{"formula": "Mg3Hf2Zr2", "sg": "Cmmm", "xc": "r²SCAN", "volume [Å³/atom]": 23.1}